DFT results

At the RPBE//rev-vdW-DF2 level, loss of one Br atom from adsorbed SiBr₂Cl to the surface, forming SiBrCl* and Br*, on Si-terminated NbSi₂(101̄2) shows an activation barrier from the adsorbed reactant of 0.17 eV.
According to HSE06-D3//r2SCAN+rVV10, AsH₃ adsorbed on a bare anatase TiO₂(101) slab (undissociated, 0.86 molecules/nm²) (remark: not checked against measurements) has an adsorption energy (negative if bound) of -0.71 eV.
At the DFT (r2SCAN) level, interstitial gold diffusion in InGaZnO₄ (IGZO) [P2/m] (with its cations ordered, path: the lowest for long-range travel along one line, charge +1) (remark: depends on the cell's size; not checked against measurements) shows a migration barrier of 1.00 eV.
At the ωB97M-V/SMD//B3LYP-D4 level, the first intermediate in the aqueous cleavage of the Si-C bond of SiF3-CH3 (a cluster model of a low-k organosilicate) by F⁻ with NH4⁺ (3 further explicit waters, etchant at 1 mol/L, its parts already together, associative path; at this point: adduct) shows a Si-C Wiberg bond order (bond to the leaving group) of 0.80, an intrinsic atomic orbital charge on the central Si of 1.94 e and an intrinsic atomic orbital charge on the leaving C of -0.94 e.
At the r2SCAN+rVV10 level, the ligand transfer O* + SO2Cl2 → O-SO2Cl* + Cl*, which hands Cl to a top Hf atom (originally bonded to 5 O) on amorphous HfO₂ with an unpassivated surface (surface unit cell of 1.19 nm²) (remark: one patch of a glass that a learned potential made) shows a length of the new Cl-Hf bond in the product of 2.38 Å and a length of the new S-O bond in the product of 1.53 Å.
According to DFT (r2SCAN), an unsupported (100) film with a thickness of 1.1 nm, made of CoSi (cobalt monosilicide) [P2₁3] (20-atomic-layer slab, both sides Co/Si-terminated and cleaved 0.87 Å above the next Co/Si plane, top side covered by an ordered H overlayer (5.2 atoms nm⁻²), at 300 K, current parallel to the less conductive in-plane <100> axis) (remark: not checked against measurements; magnetic here, unlike the bulk, perhaps spuriously; functionals differ widely on its moments) has a ballistic conductance per width of 2.02 G₀/nm, a ballistic conductance per cross-sectional area of 0.143 ×10¹⁵ S/m², a ratio to the bulk's ballistic conductance per area of 2.18, a ratio to the bulk's conductivity (at the same constant relaxation time) of 2.88, a share of the ballistic conductance in the majority spin channel of 73 % and a ratio to the clean film's ballistic conductance (along the same crystal direction) of 0.870.
At the r2SCAN+rVV10 level, non-polar orthorhombic (Pbcn) HfO2 with Nb on 6.25% of the cation sites and N on 3.12% of the anion sites (stress-free, one quasi-random Hf30Nb2O62N2 cell) shows an effective coordination number of Nb of 5.1, a mean bond length of Nb of 1.986 Å, an effective coordination number of Hf of 5.8, a mean bond length of Hf of 2.082 Å, an effective coordination number of O of 2.9 and a mean bond length of O of 2.079 Å.
According to a collision-limit estimate on ωB97M-V//PBE0-D3(BJ), the gas-phase reaction TaF5(NH3) → TaF5 + NH3 (remark: not checked against measurements) has a log10 of an upper bound on the high-pressure rate constant in s⁻¹ (200 °C) of 3.2, a log10 of an upper bound on the high-pressure rate constant in s⁻¹ (300 °C) of 5.6 and a log10 of an upper bound on the high-pressure rate constant in s⁻¹ (400 °C) of 7.3.
At the hybrid DFT (HSE06) level, monoclinic (P21/c) ZrO2 with Gd on 12.5% of the cation sites, Ge on 6.25% of the cation sites and compensating vacancies on 3.12% of the O sites (stress-free, one quasi-random Zr26Gd4Ge2O62 cell) shows a mean static permittivity (at fixed strain) of 19.1, a lowest principal static permittivity (at fixed strain) of 16.7, a middle principal static permittivity (at fixed strain) of 19.5 and a highest principal static permittivity (at fixed strain) of 21.1.
At the DFT (r2SCAN) level, an oxygen-site vacancy (V_O) in β-gallium oxide (O site with 3 Ga ligands, mean bond length 1.91 Å, net spin moment 1 μB when the charge is +1 and 0 μB when it is 0, metastable geometry at charge 0) (remark: one charge is never the lowest (negative U); the host also self-traps holes; such energies were too low in their lab check) shows a vertical emission energy if radiative (hole capture at charge 0) of 0.63 eV and a vertical photoionization energy (hole release from charge +1) of 2.96 eV.
At the r2SCAN+rVV10 on rescaled rev-vdW-DF2 geometries level, subsurface hydrogen occupying an interstitial position in Rh(111) (adsorbate density 10.6 H nm⁻² (6/cell), lowest-energy subsurface position of the weakest-bound atom for depths down to 2.15 Å, remaining adsorbates on the surface) (remark: the same calculation in rev-vdW-DF2 missed its lab check on pure metals; the slab may have a lower magnetic state) shows an energy relative to H on the surface of 0.73 eV.
At the DFT (PBEsol) level, interstitial nitrogen diffusion in Ru (ruthenium) (path: the lowest for long-range travel along one line) (remark: a rival form or path lies close; this method missed its lab check) shows a lowest principal value of the saddle's elastic dipole less the ground state's orientation average (positive if it expands the crystal) of -7.8 eV, a middle principal value of the saddle's elastic dipole less the ground state's orientation average (positive if it expands the crystal) of 10.1 eV and a highest principal value of the saddle's elastic dipole less the ground state's orientation average (positive if it expands the crystal) of 10.1 eV.
According to rev-vdW-DF2 on r2SCAN+rVV10 geometries, individual Re atom on a free-standing graphene membrane with one C vacancy, its 3 undercoordinated neighbours replaced by N (remark: the same calculation in r2SCAN+rVV10 missed its lab check; a second code binds it more weakly) has an energy relative to the free atom (at the transition state for passing through) of -2.61 eV.
At the HSE06 on r2SCAN geometries level, the P42/mnm phase of SnO₂ containing 1.1×10²¹ sulfur atoms per cm³ in place of 2.08% of its oxygen atoms (periodic array of neutral dopants, at the undoped r2SCAN lattice, site symmetry m, no spin-orbit coupling) (remark: not checked against measurements; another form is close in energy, and other methods may prefer it) shows a shift of the valence band edge on doping (aligned at the host's cores) of -0.087 eV, a spectral weight kept by the valence band edge of 83 %, a share of the valence band edge on S of 2.4 %, a shift of the conduction band edge on doping (aligned at the host's cores) of 0.109 eV, a spectral weight kept by the conduction band edge of 98 % and a share of the conduction band edge on S of 1.5 %.
According to LAK on r2SCAN geometries, an In atom (bonded to 5 O; 3.18 Å from the defect) at an O vacancy holding one H (charge +1; as H on metal; the missing O was bonded to 2 Ga and 1 Zn; nearest metals Ga at 1.7 Å, Ga at 1.9 Å, Zn at 2.0 Å, In at 3.2 Å and Zn at 3.4 Å) in amorphous InGaZnO_x (In/Ga/Zn molar ratio 1/1/2) (remark: such values missed their lab check, which had only other elements; a learned potential made the glass) has a quadrupole coupling C_Q of ¹¹⁵In of -315 MHz.
According to rev-vdW-DF2//r2SCAN+rVV10, tetrakis(dimethylamido)hafnium adsorbed on a full inhibitor layer of bis(dimethylamino)dimethylsilane (bound by SiMe2(NMe2)2 → SiC6H17N2* + ½ H2; 1.2 per nm²), less one molecule per cell, on Pt(111) (clean surface) (1.67 nm² surface unit cell) (remark: not checked against measurements) has a molecular adsorption energy (negative if bound) of -2.65 eV.